- Th2Pd2Sn [P4/mbm]: PBEsol, Reuss's bound at 300 K Reuss-averaged bulk modulus at 300 K (PBEsol) 111.8 GPa
- Li4ZrTiN4 [P2]: PBEsol, Reuss's bound at 300 K Reuss-averaged bulk modulus at 300 K (PBEsol) 106.9 GPa
- ZnAu2RhO4 [P2/m]: PBEsol, Reuss's bound at 300 K Reuss-averaged bulk modulus at 300 K (PBEsol) 145.5 GPa
- USbS [P4/nmm]: PBEsol, Reuss's bound at 300 K Reuss-averaged bulk modulus at 300 K (PBEsol) 83.6 GPa
- ScHfIr8 [Amm2]: PBEsol, Reuss's bound at 300 K Reuss-averaged bulk modulus at 300 K (PBEsol) 292 GPa
- CsPbBr2Cl [Pnma]: PBEsol, Reuss's bound at 300 K Reuss-averaged bulk modulus at 300 K (PBEsol) 19 GPa
- Li2RhCdIn [R-3m]: PBEsol, Reuss's bound at 300 K Reuss-averaged bulk modulus at 300 K (PBEsol) 63 GPa
- ThPtGe [P63mc]: PBEsol, Reuss's bound at 300 K Reuss-averaged bulk modulus at 300 K (PBEsol) 128.1 GPa
- Na2H(BH4) [Pmc21]: PBEsol, Reuss's bound at 300 K Reuss-averaged bulk modulus at 300 K (PBEsol) 14 GPa
- CuPS3 [C2221]: PBEsol, Reuss's bound at 300 K Reuss-averaged bulk modulus at 300 K (PBEsol) 37.8 GPa
- rock-salt CsF [Fm-3m]: PBEsol, Reuss's bound at 300 K Reuss-averaged bulk modulus at 300 K (PBEsol) 21.5 GPa; vs lab value: bulk modulus 25 GPa
- Ba2ClF3 [P4/nmm]: PBEsol, Reuss's bound at 300 K Reuss-averaged bulk modulus at 300 K (PBEsol) 49 GPa